[r2SCAN+rVV10] Pt2S2ClF3 (space group P1, No. 1): hole effective mass (harmonic mean over directions) = 2.350 m_0, isotropic shear modulus μ (Hill approximation) = 10.96 GPa, Young's modulus E in the Hill approximation = 28.43 GPa, ν_VRH = 0.297
[r²SCAN] Zn2Cd2SeTe3 (space group Cm, No. 8): hole effective mass (harmonic mean over directions) = 0.228 m_0